Calculated properties

| formula | space group | case | theory | remark | result |
|---|---|---|---|---|---|
| indium monophosphide (InP) | F-43m | In primary knock-on atom (PKA), PKA bonded to 4 P, 144-atom supercell, T = 0 K, recoil about 3° off [-1-1-1] and 68° from the direction to a bonded neighbor, impact parameter 2.2 Å with the P atom 4.4 Å ahead | r2SCAN molecular dynamics | - | peak displacement of the struck atom (6.91 eV recoil) 2.74 Å; peak displacement of the struck atom (8.29 eV recoil) 3.14 Å; peak displacement of the struck atom (11.9 eV recoil) 5.37 Å |
| zinc-blende BP | F-43m | Sc on B's site, with the pure elements as reservoirs | HSE06 hybrid DFT | not converged with the cell's size; a hybrid suits this metal reservoir poorly; not checked against measurements | defect formation energy ΔHD,q (q = +2, EF = EV) 3.21 eV |
| gas-phase protolysis Sc(Me-amd)3 + N2H4 → Sc(Me-amd)2(NH2NH) + HMe-amd | - | HMe-amd: N,N'-dimethylacetamidine, Me-amd: N,N'-dimethylacetamidinate | PBE0-D3(BJ)//ωB97X-D3(BJ) | the same calculation in ωB97M-V missed its lab check on transition metals' reaction enthalpies | enthalpy of reaction at 298 K 52.9 kJ/mol |
| hydroxylated MgO(111), with 13.1 bridging OH per nm² | - | band of the antisymmetric Mg-O stretch of O bonded to Hf and three Mg (one mode per cell) at the reacting site after the step O-H* + Hf(NMe2)4 → O-Hf(NMe2)3* + HNMe2, 0.9 nm² cell | DFT (PBEsol) | not checked against measurements; the product may have lower forms; less sure, as it couples to atoms that were held; rough, from few k-points | integrated IR absorption intensity per cell, summed over both in-plane polarisations 110 km/mol |
| tantalum disilicide (TaSi2) | P6222 | one B atom captured by the Si monovacancy | r2SCAN+rVV10 on rescaled r2SCAN geometries | not checked against measurements | log₁₀ cv for 50% B trapping at 100 °C (cv in vacancies per host atom) -31.8; log₁₀ cv for 50% B trapping at 400 °C (cv in vacancies per host atom) -18.3; log₁₀ cv for 50% B trapping at 800 °C (cv in vacancies per host atom) -12.0 |
| bare Al(111) surface | - | Cl atom (in Cl4W; bonded to W; one of 2 alike) of the adsorbed product of the step WCl5 → WCl4* + Cl*, 0.91 nm⁻² coverage | r2SCAN+rVV10 | the product may have lower forms | Cl-W bond distance 2.37 Å; height above the topmost non-hydrogen atom of the adsorbate-free surface 2.8 Å |
| aqueous conversion of [Ce(C9H6NO)(H2O)6]²⁺ (square antiprismatic, doublet, ligand bound by 1 phenolic O and 1 ring N) to [Ce(C9H6NO)(H2O)7]²⁺ (square antiprismatic, doublet, ligand bound by 1 phenolic O) | - | balanced by liquid water; ligand, in any protonation state: 8-hydroxyquinolinate | ωB97M-V/SMD//B3LYP-D4 with 12 explicit outer waters and a learned potential's vibrations | not checked against measurements; unsure by about 10 kJ/mol | standard ΔG at 25 °C 32.0 kJ/mol |
| the reactant complex of the gas-phase protolysis WH2Cp2 + CH3C(O)OH → WH(CH3C(O)O)Cp2 + H2 | - | singlet | PW6B95-D3(BJ)//ωB97X-D3(BJ) | not checked against measurements | 298 K enthalpy referenced to the isolated reactants -36.5 kJ/mol |
| amorphous In-Zn-O with In:Zn = 1:3 | - | O atom (bonded to 1 In and 3 Zn; 3.32 Å from the defect) at interstitial H (charge +1; as a hydroxyl; nearest metals Zn at 2.4 Å, Zn at 2.5 Å, Zn at 2.7 Å, In at 2.8 Å and Zn at 3.0 Å) | LAK on r2SCAN geometries | such values missed their lab check; a learned potential made the glass | NQCC C_Q for ¹⁷O 1.94 MHz |
| amorphous In-Zn-O with In:Zn = 1:2 | - | In atom (bonded to 6 O at 2.11 to 2.27 Å) (the higher in coupling of 2 such), melt-quench model no. 3, without defects | r2SCAN with semicore states | such values missed their lab check, which had only other elements; a learned potential made the glass | ¹¹⁵In NMR quadrupolar coupling parameter C_Q 197 MHz |
| iridium monosilicide (IrSi) | Pnma | Co hopping between interstitial positions, b is the shortest and c the longest lattice vector | r2SCAN meta-GGA | not checked against measurements | energy barrier for migration parallel to [010] 2.01 eV; migration barrier within the (100) plane 2.22 eV; migration energy for three-dimensional diffusion 2.33 eV; solution energy at the highest saddle point, relative to bulk Co 3.07 eV |
| cubic yttrium sesquioxide | Ia-3 | Sn on the Y site, 6-fold O-coordinated Y site, mean distance 2.28 Å, total magnetic moment 0 μB for q = +1 and 1 μB for q = 0 | DD-r2SCAN | one charge is never the lowest (negative U) | donor level (+/0) above Ev 5.38 eV; donor level (+/0) below Ec 1.44 eV |
| (001)-oriented polar orthorhombic Hf0.5Zr0.5O2 (space group Pca2_1) between short-circuited titanium-terminated TiC(111) electrodes | - | 8 cation planes thick, ordered alloy, rock-salt TiC strained to fit the film, abrupt single-domain model, polarization counted from cubic fluorite, polarized from bottom to top, with one O moved from the film's outermost layer into the electrode at the top interface, one per 79 Å², neutral cell | spin-polarized r2SCAN+rVV10 on geometries relaxed without spin | the same calculation in r2SCAN+rVV10 missed its lab check; an electrode reconstructed; the defect may be spread over several sites; the film became distorted at an interface | energy to remove that O from the film and insert it into the electrode 0.41 eV |
| reaction Si2H6* → 2 SiH3* on Ru/Si-terminated CsCl-type RuSi(110) precovered with 2.1 tmm per nm² | - | 0.97 nm² cell, tmm: trimethylenemethane | harmonic transition-state theory on optB88-vdW//rev-vdW-DF2 | the same calculation in rev-vdW-DF2 missed its lab check on clean surfaces' barriers | log10 of the reverse rate coefficient in s⁻¹ per surface site at 300 °C, for unit coverages of the reacting species 2.6; log₁₀ of the reaction probability per gas-surface collision at 300 °C, without blocking by the layer 0.0 |
| elemental silicon-I | - | Cl interstitial next to Se at a substitutional site, M_tot = 0 μ_B at q = +1, M_tot = 1 μ_B at q = 0 | HISS | it has rearranged away from the named sites; depends on the cell's size; such values missed their lab check | vertical optical ionization energy, electron to the conduction band, initial charge state 0 0.08 eV; vertical emission energy for radiative hole capture at charge state 0 1.35 eV; vertical hole photoionization energy of the defect in charge state +1 1.38 eV |
| α-quartz germanium(IV) oxide | P3121 | Fe interstitial | HSE06 hybrid DFT | a lower state may be missing; less sure for a partly filled d or f shell; the host's gap may be too narrow; this method missed its lab check | triple donor level (3+/2+) above Ev 0.92 eV; triple donor level (3+/2+) below Ec 4.66 eV; transition level (2+/0) above Ev 4.36 eV; transition level (2+/0) below Ec 1.22 eV |
| clean GaN(10-10) slab | - | C atom (bonded to H and 2 C, and to Ga of the surface; one of 2 alike) of intact adsorbed MgCp2, 1.01 nm⁻² coverage | r2SCAN ΔSCF on r2SCAN+rVV10 geometries | not checked against measurements; partly dissociated, with a bond stretched by over 18% | C 1s core-level shift with respect to C bound to H, 2 C and Mg in gas-phase magnesocene -0.63 eV; ΔEIS(C 1s) vs. C bonded to H, 2 C and Mg in gaseous MgCp2 0.96 eV; carbon 1s shift, final-state (screening) part, relative to C bonded to H, 2 C and Mg in gaseous magnesocene -1.59 eV |
| the aqueous cleavage of the Si-O bond of Si(OH)F2-OSiH3 (a cluster model of SiO2) by H3PO4 with H3O⁺ | - | 3 further explicit waters, etchant at 1 mol/L, its parts already together, associative path | LC-ωPBE-D3(BJ)/SMD//B3LYP-D4 | this method missed its lab check | ΔG of the product complex vs. separated reactants (25 °C) 45.7 kJ/mol |
| oxidation of the Si-Si bond in the SiF3-Si(SiH3)2GeH3 cluster (a model for SiGe) by the HO2⁻ anion in aqueous medium | - | multistep oxidation in 1 M etchant with 3 extra explicit solvent waters | PBE0-D3(BJ)/SMD//B3LYP-D4 | this method missed its lab check | Gibbs free energy of the reactant complex relative to the separated reactants at 25 °C 21.9 kJ/mol; free energy of the adduct intermediate relative to the isolated reactants at 25 °C -51.5 kJ/mol; second transition-state free energy at 25 °C for silicon–oxygen bond formation with hydrogen transfer and cleavage of the Si–Si and O–O bonds, referenced to infinitely separated reactants -30.1 kJ/mol; ΔG of the product complex vs. separated reactants (25 °C) -545.6 kJ/mol |
| perovskite-phase BaZrO3 with 1 gallium substituted for zirconium and 1 hydrogen interstitial for every 8 formula units | - | stress-free P1 cell, most stable ordering found, pseudocubic frame with a ≤ b ≤ c | DFT-LDA | not checked against measurements; includes local shifts around the defects | avg. Zr polar shift ∥ a 0.006 Å; avg. Zr polar shift ∥ b 0.001 Å; mean Zr polar displacement ⟨uc⟩ 0.025 Å; formal-charge ionic polarization 0.4 μC/cm2 |
| nickel monosilicide (NiSi) | Pnma | unsupported 1.28-nm-thick nanosheet with (100) faces, made, 20-atomic-layer slab, both surfaces Si-terminated, unrelaxed spacing of 0.87 Å to the subsurface Ni layer, ordered O adlayer (5.4 atoms/nm²) on the top surface, T = 300 K, transport along [010] | r2SCAN meta-GGA | not checked against measurements | ballistic-limit G/W (chemical potential shift Δμ = -0.2 eV) 9.10 G₀/nm; ballistic-limit G/W (chemical potential shift Δμ = -0.1 eV) 8.85 G₀/nm; ballistic-limit G/W (chemical potential shift Δμ = +0.1 eV) 7.92 G₀/nm; ballistic-limit G/W (chemical potential shift Δμ = +0.2 eV) 8.49 G₀/nm |
| SiCl adsorbed on the Si-terminated Mo3Si(110) surface pre-covered by 14.8 F nm⁻² | - | A = 1.35 nm² | optB88-vdW//rev-vdW-DF2 | the same calculation in rev-vdW-DF2 missed its lab check on clean surfaces; the surface itself rearranges; the layer rearranges into a higher form than its reference, and a lower one may exist; the layer has a lower arrangement that the search missed; may include a further rebuilding of the surface | formation energy relative to SiH4(g), HCl(g) and H2(g) -0.74 eV |
| amorphous Ga-Zn-O with Ga:Zn = 2:1 | - | O atom (neighbours Zn at 1.86 Å (which has 3 O), Ga at 1.90 Å (4 O), Ga at 1.90 Å (4 O); 3.92 Å from the defect) at an O vacancy (charge +2; the missing O was bonded to 2 Ga and 1 Zn; nearest metals Ga at 2.0 Å, Ga at 2.3 Å, Zn at 2.5 Å, Ga at 3.1 Å and Ga at 3.4 Å), 1 eV broadening applied, energy calibrant: measured ZnO peak | r2SCAN with half a core hole | such values missed their lab check; a learned potential made the glass; includes a lasting rearrangement of the glass | leading-edge position of the O K-edge XAS at σ_abs = 0.25 Mb 532.46 eV; centre of gravity of the oxygen K-edge X-ray absorption spectrum over 528–548 eV 538.84 eV; O K-edge absorption peak energy (single peak) 534.7 eV |
| amorphous-phase Nb2O5 | - | reaction Nb-O + HF → Nb-F + H-O of one molecule with one Nb-O bond, averaged over 3 representative bonds | PBE0-D3(BJ) on r2SCAN+rVV10 geometries | the same calculation in r2SCAN+rVV10 missed its lab check on reaction energies; a learned potential made the glass; the search is unsure in glasses with a metal; many such bonds gave no path; at some sites the attacked bond doesn't fully break | energy of reaction from the separated gas molecule and glass, negative when energetically favored -0.18 eV |
| phosphorus vacancy near the interface of HfO2 with the In-terminated (001) surface of InP | - | distance into InP from interface 1 of 8.0 Å, interface 1 being the upper (001) face of InP with cation termination, against HfO2, neighbours 4 In | HSE06 hybrid DFT | one site in one model; not converged with the cell's size; this method missed its lab check; includes rebonding | 1D configuration coordinate offset ΔQ, charge states +3/+1 16.7 amu^½ Å |
| low quartz (silicon(IV) oxide) | - | H interstitial next to Zr on the Si site, lowest formation energy configuration for each q | HSE06 hybrid DFT | not checked against measurements | relaxation volume of the defect with charge -1, electron chemical potential at the VBM 29.5 Å³; relaxation volume in charge state -1 with the Fermi level at the conduction band minimum 12.6 Å³; strain derivative of the defect formation energy, dE_f/dε, for biaxial tension in the (001) plane, q = -1, EF at the VBM -92 meV/%; dE_f/dε for uniaxial stress ∥ [100] (ε > 0 in tension, q = -1, EF = E_VBM, min. over orientations) -77 meV/%; maximum strain derivative of the defect formation energy over orientations, uniaxial tension along [100], charge state -1, Fermi level at the VBM -7 meV/% |
| AlN(10-10), with one OH on each top Al and one H on each top N | - | recoil ejection of NH from the surface, kick along the outward normal to the group NH as a whole, which has 3 N-Al bonds to the surface and whose N lies 2.25 Å below the highest atom, 0.93 nm² cell at 0 K | r2SCAN+rVV10 on r2SCAN geometries | not checked against measurements | neutral NH removal energy at frozen geometry 8.10 eV |
| the reaction NiCl2* → NiCl* + Cl* on Ni-terminated δ-Ni2Si(100) (axes b < a < c) precovered with 9.6 O per nm² | - | 1.05 nm² cell | harmonic transition-state theory on RPBE//rev-vdW-DF2 | the surface itself rearranges; an adsorbed state may be short-lived; it may split as it lands; the layer has a lower arrangement that the search missed; the barrier may be too high, as the path starts above the reactants' lowest state; the layer rearranges into a higher form than its reference, and a lower one may exist; may include a further rebuilding of the surface; the saddle is mainly another motion than the bond's breaking | lg(k_fwd/s⁻¹) at 200 °C 4.0; lg(k_fwd/s⁻¹) at 300 °C 5.4; lg(k_fwd/s⁻¹) at 400 °C 6.4 |
| amorphous indium gallium zinc oxide with an atomic ratio of In:Ga:Zn = 5:1:6 | - | H atom (neighbours Zn at 1.71 Å (which has 4 O), In at 1.87 Å (5 O), Zn at 2.17 Å (3 O); nearest O at 2.62 and 2.63 Å) at interstitial H (charge -1; as H on metal; nearest metals Zn at 1.7 Å, In at 1.9 Å, Zn at 2.2 Å, Zn at 3.3 Å and Zn at 3.3 Å) | LAK on r2SCAN geometries | such values missed their lab check, which had only other elements; a learned potential made the glass; usually not the lowest form at this charge | C_Q (e²qQ/h) of ²H 0.069 MHz; quadrupole asymmetry parameter η 0.14 |
| monoclinic ZrO2 | P21/c | Sc on Zr's site next to Ti on Zr's site, charge 0, spin 1/2, about C1 symmetry, nucleus: Sc with 7 O at 2.12 to 2.34 Å, part of the defect, 2.19 Å from the atom with the most spin | DD-PBE0 on HSE06 geometries | transition-metal guests' couplings missed their lab check; a lower, rearranged state exists | ⁴⁵Sc isotropic hfc constant -11.8 MHz; b(⁴⁵Sc) (where A∥ = a + 2b) 0.61 MHz |
| Hf-for-B substitution in a suspended h-BN monolayer | - | - | r2SCAN+rVV10 | - | favoured charge state q for EF in the middle of the gap 0.00 e |
| HCOOH(ads) → HCOO(ads) + H(ads) on MeCp-covered Rh(111) (1.9 MeCp/nm²) | - | A = 1.57 nm² | harmonic transition-state theory on rev-vdW-DF2 | this method missed its lab check on clean surfaces' barriers | lg(k_fwd/s⁻¹) at 200 °C 12.7; lg(k_fwd/s⁻¹) at 300 °C 12.8; lg(k_fwd/s⁻¹) at 400 °C 12.8; log10 of the reverse rate coefficient in s⁻¹ per surface site at 300 °C, for unit coverages of the reacting species 5.5 |